First-principles data

tetragonal BaSr2AlO (barium strontium aluminum oxide) (P4/mmm); MACE-MPA-0 (machine-learned potential); enthalpy of formation: -1.2 eV/atom
tetragonal MgCd2HgSe4 (magnesium cadmium mercury selenide) (I-42m); r²SCAN+SOC; enthalpy of formation: -0.8 eV/atom
tetragonal Ba2MgF6 (barium magnesium fluoride) (I4/mmm); DFT (PBEsol); enthalpy of formation: -3.8 eV/atom
YRhSb (F-43m); r2SCAN meta-GGA; enthalpy of formation: -1.1 eV/atom
orthorhombic Ba3Rh3CuIr2Sn6 (F222); r2SCAN meta-GGA; enthalpy of formation: -0.5 eV/atom
orthorhombic intermetallic CuZn3Ga (Cmcm); PET-OMat-S (machine-learned potential); enthalpy of formation: 0.0 eV/atom
tetragonal intermetallic Ta8V3Mo (I4mm); DFT (PBEsol); enthalpy of formation: 0.0 eV/atom
rhombohedral Rb4SSe (R-3m); PET-MAD-S 1.6 (machine-learned potential); enthalpy of formation: -1.2 eV/atom
Ag2Al2SSe3 (C2); r2SCAN meta-GGA; enthalpy of formation: -0.8 eV/atom
Hf2Al5Ga (C222); HSE06 hybrid DFT (remark: doubtful: it includes the strain energy of another functional's geometry); enthalpy of formation: -0.4 eV/atom
tetragonal RbNa2TaSe4 (rubidium sodium tantalum selenide) (I-42m); r²SCAN+D3(BJ); enthalpy of formation: -1.2 eV/atom
monoclinic RbBr2Cl (Cm); r2SCAN meta-GGA (remark: doubtful: it includes the strain energy of another functional's geometry); enthalpy of formation: -1.2 eV/atom